DFT results

DFT-LDA gives CaMgIn2 [Fm-3m, cubic] a K0 of 46 GPa.
r2SCAN meta-GGA gives Mg2CdO3 [Immm, orthorhombic] a mean electronic dielectric constant ε∞ of 3.782 and a mean long-wavelength refractive index of 1.945.